Computed values

VRh2Al2 in P4mm | PBEsol, Reuss's bound at 300 K | BR (300 K, PBEsol): 200.1 GPa
Mg4Zr5Ni6 in Amm2 | PBEsol, Reuss's bound at 300 K | BR (300 K, PBEsol): 105 GPa
Ag2AuIn5Bi in I-4m2 | PBEsol, Reuss's bound at 300 K | BR (300 K, PBEsol): 57.5 GPa
TiVMoB7 in R-3m | PBEsol, Reuss's bound at 300 K | BR (300 K, PBEsol): 279.1 GPa
NaHoO2 in R-3m | PBEsol, Reuss's bound at 300 K | BR (300 K, PBEsol): 80 GPa
CsCd3ScS5 in R3m | PBEsol, Reuss's bound at 300 K | BR (300 K, PBEsol): 52 GPa
NaLuO2 in R-3m | PBEsol, Reuss's bound at 300 K | BR (300 K, PBEsol): 84.4 GPa
Li11Sr2N5 in Cmmm | PBEsol, Reuss's bound at 300 K | BR (300 K, PBEsol): 52.1 GPa
RhIrO4 in P21/c | PBEsol, Reuss's bound at 300 K | BR (300 K, PBEsol): 264.2 GPa
CuBS2 in I-42d | PBEsol, Reuss's bound at 300 K | BR (300 K, PBEsol): 123.1 GPa
Y3Sc2Al5B20 in Cmmm | PBEsol, Reuss's bound at 300 K | BR (300 K, PBEsol): 175.3 GPa
CsUSbO6 in Imma | PBEsol, Reuss's bound at 300 K | BR (300 K, PBEsol): 86 GPa